First-principles data

amorphous SiO2 with 4.1 Si-CH3 groups/nm², surface O atom (bonded to 2 Si, and to Al of the adsorbate; 1.5 Å below the adsorbate-free surface's top heavy atom) beside intact adsorbed AlCl3, 0.69 nm⁻² coverage
functional: r2SCAN+rVV10
remark: one small patch, and a learned potential made the glass
shortest O–Si bond length: 1.66 angstrom
largest bond length d(O–Si): 1.70 angstrom
d(O–Al_ads): 1.93 angstrom